Simulation summary

shorted MIM capacitor with a wurtzite AlN(0001) dielectric and Pt(111) electrodes, 8 cation planes thick, fcc Pt strained to fit the film, abrupt single-domain model, with 1/3 N added for each outermost cation at its top interface by PBEsol with a finer k-mesh on r²SCAN+rVV10 geometries (remark: not checked against measurements; an electrode reconstructed) → energy asymmetry between the polar states, E(Pup) − E(P_down) 0.14 J/m^2
zero-bias MIM junction of FE HfO2(001) (Pca2_1) with W(110) on both sides, 8 cation planes thick, bcc W strained to fit the film, abrupt single-domain model, polarization counted from cubic fluorite, with 1/2 O removed and 1/2 N added for each outermost cation at its top interface by PBEsol with a finer k-mesh on r²SCAN+rVV10 geometries (remark: not checked against measurements) → energy asymmetry between the polar states, E(Pup) − E(P_down) 0.08 J/m^2